| formula | theory | decadic logarithm of the forward rate coefficient in s⁻¹ at 200 °C | decadic logarithm of the forward rate coefficient in s⁻¹ at 300 °C | decadic logarithm of the forward rate coefficient in s⁻¹ at 400 °C | lg(k<sub>rev</sub>/s⁻¹) at 300 °C, site-normalised, unit coverages |
|---|---|---|---|---|---|
| the reaction CH3CO* → CH3* + CO* on Ru(0001) | harmonic transition-state theory on RPBE//rev-vdW-DF2 | 1.7 | 3.6 | 4.9 | -3.1 |
| elementary step CH<sub>3</sub>CH* + * → CH<sub>3</sub>* + CH* on W(110) | harmonic transition-state theory on RPBE//rev-vdW-DF2 | 4.7 | 6.3 | 7.4 | -3.3 |